Simulation summary

YAlSe3 (Pm) / r2SCAN+SOC / valence spin splitting 10 meV / valence spin splitting coefficient α 0.30 eV Å / conduction spin splitting 0.00 meV / conduction spin splitting coefficient α 0.07 eV Å
CuNbSe2 (P2_1/m) / DFT (r2SCAN) / mean Bader charge (Cu) 0.35 e / mean Bader charge (Nb) 1.30 e / mean Bader charge (Se) -0.82 e